When a C atom (in a molecule with no bond to the surface; bonded to 3 H and O) of intact adsorbed MeOH on non-crystalline SiO2 carrying 4.1 OH per nm² of surface (coverage = 0.69/nm2) is calculated with r²SCAN+rVV10 (remark: one small patch, and a learned potential made the glass; the surface is metastable, as it has a lower form), the C-H bond distance is 1.09 Å, the C-O bond distance is 1.43 Å and the z coordinate relative to the highest non-hydrogen atom of the slab without adsorbate is -0.5 Å.